Ge on Hf's site near the interface of monoclinic HfO2(001) on amorphous SiO2, 0.5 Å into the monoclinic HfO2 from interface 2, at a site bonded to 7 O by HSE (remark: one site in one model) → spin-only total magnetic moment of the supercell, charge state 0 0.00 μB, shortest bond length of the Ge atom, to O, charge state 0 1.716 Å, intrinsic atomic orbital (IAO) partial charge of Ge in charge state 0 1.64 e
(CH3)2NNH2(a) → N(CH3)2(a) + NH2(a) on Ru(0001) precovered with 4.9 × 10¹⁴ C2H5/cm², cell cross-section 1.02 nm^2 by harmonic transition-state theory on optB88-vdW//rev-vdW-DF2 (remark: the same calculation in rev-vdW-DF2 missed its lab check on clean surfaces' barriers; the layer has a lower arrangement that the search missed; the barrier may be too high, as the path starts above the reactants' lowest state; the search may have missed a lower arrangement of the layer; may be too fast, as any rise to the separated fragments isn't counted) → log10(kf/s⁻¹) at 200 °C 6.3, log10(kf/s⁻¹) at 300 °C 7.3, log10(kf/s⁻¹) at 400 °C 8.0
amorphous In-Ga oxide (In:Ga = 2:1), O atom (neighbours In at 2.17 Å (which has 5 O), In at 2.18 Å (6 O), In at 2.18 Å (5 O), In at 2.29 Å (6 O)), defect-free, quenched sample 7 by r2SCAN ΔSCF (remark: not checked against measurements; a learned potential made the glass) → O 1s BE shift vs. mean O BE of the defect-free film 0.25 eV
rock salt GaN with Li on 8.33% of the cation sites and Ti on 16.7% of the cation sites, stress-free, one quasi-random Ga36Ti8Li4N48 cell by r²SCAN (remark: the same calculation in r2SCAN+rVV10 missed its lab check) → total energy relative to the wurtzite structure 558.5 meV per formula unit
Ni2Al3 in P-3m1, Pd on Ni's site, rich limits set by the pure elements or spontaneous vacancies, ignoring other compounds by RPBE on r2SCAN geometries (remark: not checked against measurements) → solution energy of Pd under Ni-rich conditions, relative to bulk Pd -0.20 eV, solution energy of Pd under Al-rich conditions, relative to bulk Pd -1.69 eV
ordinary-density a-SiO2 constructed with a bond-switching algorithm, one Cl2 molecule, most favorable site in one cell, center to nearest glass atom 3.1 Å before insertion, shortest contact after insertion 2.68 Å for Cl–O, no thermal motion by r2SCAN+rVV10 (remark: the glass is a bond-switching model) → highest harmonic normal-mode frequency of the gas species with the glass network fixed 540 cm-1, 2nd highest harmonic frequency from the guest-only partial Hessian 110 cm-1, 3rd highest harmonic frequency from the guest-only partial Hessian 100 cm-1, ω_harm of the guest (4th highest mode, fixed host) 80 cm-1, ω_harm of the guest (5th highest mode, fixed host) 70 cm-1, ω_harm of the guest (6th highest mode, fixed host) 60 cm-1
amorphous gallium-zinc oxide (2:1 Ga:Zn), O atom (neighbours Ga at 1.87 Å (which has 4 O), Ga at 1.89 Å (4 O), Zn at 1.99 Å (4 O)), defect-free quenched configuration #8, spectral broadening 1 eV, measured ZnO peak used as the energy calibration standard by r2SCAN with half a core hole (remark: such values missed their lab check; a learned potential made the glass) → oxygen K-edge photoabsorption onset (defined by σ reaching 0.25 Mb) 532.70 eV, intensity-weighted mean energy of the O K-edge absorption (528–548 eV) 538.93 eV, E_peak (O K-edge XAS, peak 1 of 4) 534.6 eV, absorption peak position E_peak at the O K edge (peak 2 of 4) 535.8 eV, energy of the 3rd of 4 absorption maxima at the oxygen K edge 537.8 eV, energy position of peak 4 of 4 in the O K-edge X-ray absorption near-edge structure 540.9 eV
bare anatase TiO2(001), etch step NF3(g) → 2 F (each on 1 Ti) + NF (on 1 O), with the surface's Ti-O and Ti-O parted (NF3 breaking its N-F bond), 1.28 nm² cell by r2SCAN+rVV10 (remark: not checked against measurements; the surface is metastable, as it has a lower form) → pre-reaction adsorption energy, negative for a bound state -0.38 eV, energy change from the separated reactants to the product -4.96 eV